Calculated properties

[r²SCAN on HSE06 geometries] wurtzite gallium(III) nitride, Ca substituting for Ga complexed with Fe substituting for Ga, charge -1, spin 5/2, about Cs symmetry, nucleus: N with 1 Fe at 1.89 Å, 2 Ga at 1.89 to 1.90 Å and 1 Ca at 2.23 Å, 1.89 Å from the atom with the most spin: quadrupolar coupling constant C_Q for nitrogen-14 = -1.87 MHz, Voronoi spin population of the atom = 0.271 electrons
[r²SCAN on HSE06 geometries] Si2N2O in Cmc21, F on O's site next to N on O's site, charge +1, spin 1/2, about Cs symmetry, nucleus: N with 2 Si at 1.70 Å, part of the defect and with the most spin: quadrupolar coupling constant C_Q for nitrogen-14 = 5.23 MHz, Voronoi spin population of the atom = 0.799 electrons
[r²SCAN on HSE06 geometries] wurtzite aluminum nitride in P63mc, Ti substituting for Al, charge -1, spin 1, about C3v symmetry, nucleus: N with 3 Al at 1.83 to 1.85 Å and 1 Ti at 2.07 Å, 2.07 Å from the atom with the most spin, mean of 3 alike: quadrupolar coupling constant C_Q for nitrogen-14 = -0.62 MHz, Voronoi spin population of the atom = 0.046 electrons
[r²SCAN on HSE06 geometries] BN in F-43m, Mg on B's site next to Mg on B's site, charge 0, spin 1, about C2v symmetry, nucleus: N with 3 B at 1.51 to 1.53 Å and 1 Mg at 1.84 Å, 2.75 Å from the atom with the most spin, mean of 2 alike (remark: probably depends on the cell's size): quadrupolar coupling constant C_Q for nitrogen-14 = -2.29 MHz, Voronoi spin population of the atom = 0.133 electrons
[r²SCAN on HSE06 geometries] rutile germania, N substituting for O complexed with Si substituting for Ge, charge 0, spin 1/2, about C2v symmetry, nucleus: N with 1 Si at 1.89 Å and 2 Ge at 1.93 Å, part of the defect and with the most spin: quadrupolar coupling constant C_Q for nitrogen-14 = 3.73 MHz, Voronoi spin population of the atom = 0.874 electrons
[r²SCAN on HSE06 geometries] β-silicon nitride in P63/m, Hf substituting for Si complexed with the N vacancy, charge 0, spin 1/2, on the N site with 3 Si at a mean 1.73 Å, about Cs symmetry, nucleus: N with 3 Si at 1.75 to 1.79 Å and 1 Hf at 2.74 Å, 2.74 Å from the atom with the most spin: quadrupolar coupling constant C_Q for nitrogen-14 = -1.84 MHz, Voronoi spin population of the atom = 0.072 electrons
[r²SCAN on HSE06 geometries] α-Al2O3 in R-3c, Ca on Al's site next to N on O's site, charge +1, spin 1/2, about C1 symmetry, nucleus: N with 1 O at 1.42 Å, 2 Al at 1.88 to 1.90 Å and 1 Ca at 2.40 Å, part of the defect and with the most spin (remark: this charge is never the stable one): quadrupolar coupling constant C_Q for nitrogen-14 = -6.72 MHz, Voronoi spin population of the atom = 0.577 electrons